Computed values

Mn2TiGa intermetallic (No. 123) was studied in r²SCAN, where its saturation magnetisation μ_0M_s equals 0.76 T and its P(EF) equals -23 %.